First-principles data

r²SCAN+rVV10 gives a (013) slab of LaScC in No. 59 (La-terminated, with Sc and C beneath) an outward relaxation of surface La atoms relative to the slab center of -0.46 angstrom.
DFT (r2SCAN) gives a neutral Ni vacancy in LaNi2Si2 in I4/mmm (Ni-rich) a formation energy of the unrelaxed defect of 1.71 eV and a ΔM_tot of 0.0 Bohr magnetons.
DFT (r2SCAN) gives a (100) slab of layered perovskite calcium pyroniobate in No. 4 (O-terminated, with Nb, O and NbO beneath, from the bulk band edges) an ionization energy of 6.66 eV.
hybrid DFT (HSE06) gives Be-site Fe (Fe_Be) in chalcopyrite BeSiP2 a (+/0) donor level above the valence band of 0.22 eV, a (+/0) donor level below the conduction band of 1.65 eV, a (0/−) acceptor level above the valence band of 1.78 eV and a (0/−) acceptor level below the conduction band of 0.09 eV.
r²SCAN+rVV10 predicts that a (10-12) slab of BaCa2Te3 in No. 164 (Te-terminated, with BaCa2Te beneath, from the bulk band edges) has a conduction band minimum below the vacuum level of 2.89 eV.
DFT (r2SCAN) predicts that a (001) slab of ordered YGe0.25Si0.75 in No. 25 (Y-terminated, with Si and Ge beneath) has an electron work function of 2.33 eV.
r²SCAN+rVV10 with HSE06 band edges predicts that a Cd-on-In antisite (Cd_In) in CdInAsS in No. 160 has an unpaired-electron count n_unp at a net charge of 0 of 1 and an unpaired-electron count n_unp at a net charge of -1 of 0.00.
DFT (r2SCAN) predicts that the (131) surface of Y6PtS5 in C2/m (ending in Y6PtS5 over Y6PtS5) has an outward relaxation of surface Pt atoms relative to the slab center of 0.03 angstrom.
DFT (r2SCAN) gives a (10-10) slab of 6H-silicon carbide in No. 186 (terminated by a half layer of SiC, with SiC beneath) an outward relaxation of surface Si atoms relative to the slab center of -0.19 angstrom and an outward relaxation of surface C atoms relative to the slab center of -0.16 angstrom.
DFT (r2SCAN) predicts that a (001) slab of BeCdGe2As4 in No. 82 (terminated by a half layer of As, with CdGe beneath, from the bulk band edges) has a conduction band minimum below the vacuum level of 4.43 eV.
DFT (r2SCAN) predicts that a (10-11) slab of Zr6CO in No. 155 (terminated by a half layer of Zr, with Zr and O beneath) has an electron work function of 3.16 eV.
DFT (r2SCAN) gives the (001) surface of K2MoO4 in C2/m (ending in 2 O over KMo) a direction-averaged surface stress (tensile positive) of 0.1 N/m.